tetragonal Pd₂Ba₂CsSi₁₅ in I4̄m2, no. 119
functional: r2SCAN meta-GGA
bulk modulus: 75 GPa

cubic NH₄Ga₄F₁₂ in I4̄3m, no. 217
functional: r2SCAN meta-GGA
bulk modulus: 104 GPa

orthorhombic SiC in Pbam, no. 55
functional: r2SCAN meta-GGA
bulk modulus: 219 GPa
measured: SiC (β (cubic), F-43m): bulk modulus = 224 GPa

orthorhombic ZnSe in Amm2, no. 38
functional: r²SCAN+rVV10
bulk modulus: 55 GPa
measured: ZnSe (F-43m): bulk modulus = 61.8 GPa

trigonal RhNi₆Li₂H₉ in P3̄m1, no. 164
functional: r2SCAN meta-GGA
bulk modulus: 140 GPa

Rb3Y2ScSe2S4 in P-3m1
functional: r2SCAN meta-GGA
bulk modulus: 45 GPa

trigonal Al₂MgB₂ in P3̄m1, no. 164
functional: r²SCAN+rVV10
bulk modulus: 99 GPa

rhombohedral CdGe₃Te₄ in R3m, no. 160
functional: r2SCAN meta-GGA
bulk modulus: 33 GPa

cubic Al₂Zr₃SiN in Fd3̄m, no. 227
functional: r2SCAN meta-GGA
bulk modulus: 150 GPa

MgGe in P4/mmm
functional: r2SCAN meta-GGA
bulk modulus: 62 GPa

orthorhombic In₂Cu₂Pd₅ in Cmmm, no. 65
functional: r2SCAN meta-GGA
bulk modulus: 156 GPa

hexagonal Rh₉La₃SiB₅ in P6̄2m, no. 189
functional: DFT-LDA
bulk modulus: 223 GPa